First-principles data

With DFT-r2SCAN, we obtain for triclinic Cu₅GaO₄ (space group P1, No. 1) a net magnetic moment μ of 0.00 μ_B/atom.

With r2SCAN+rVV10, we obtain for CuSe (space group R-3m) a net magnetic moment μ of 0.00 μ_B/atom.

With DFT-r2SCAN, we obtain for tetragonal NaCaCo₂N₂ (space group P4₂/nnm, No. 134) a net magnetic moment μ of 0.00 μ_B/atom.

Calculations on monoclinic Ni₂ZrO₄ (space group P2₁/c, No. 14) with r2SCAN+U yield a net magnetic moment μ of 0.00 μ_B/atom.

With r2SCAN+U, we obtain for CoFe3Rh2O9 (space group P63/mcm) (remark: the magnetic order is undecided) a net magnetic moment μ of 0.20 μ_B/atom.

With DFT-r2SCAN, we obtain for monoclinic NbInSn (space group P2₁/c, No. 14) a net magnetic moment μ of 0.00 μ_B/atom.

Calculations on CdTe (space group Pnnm) with HSE06+D3 yield a net magnetic moment μ of 0.00 μ_B/atom.

With HSE06+D3, we obtain for orthorhombic N₃Cl (chlorine azide) (space group Cmc2₁, No. 36) a net magnetic moment μ of 0.00 μ_B/atom.

With r2SCAN+rVV10, we obtain for monoclinic LaTh₂Sb₃Te (space group Cc, No. 9) a net magnetic moment μ of 0.00 μ_B/atom.

Calculations on BaSrZrO4 (space group Pbcm) with DFT-r2SCAN yield a net magnetic moment μ of 0.00 μ_B/atom.

Calculations on Ni3Sn-type Ni₃In with DFT-PBEsol (remark: the magnetic order is undecided) yield a net magnetic moment μ of 0.13 μ_B/atom.

Calculations on Fe2CoIr3 (space group Cmmm) with DFT-r2SCAN yield a net magnetic moment μ of 0.00 μ_B/atom.